Calculated properties

| Formula | System | Method | Remark | Sole stable charge state within the Si0.75Ge0.25 band gap [e] |
|---|---|---|---|---|
| O vacancy near the interface of SiO2 on Si0.75Ge0.25(001) strained to Si | 0.3 Å into the Si0.75Ge0.25 from interface 1 | HSE06 | one site in one model; shallow levels aren't counted | 0.00 |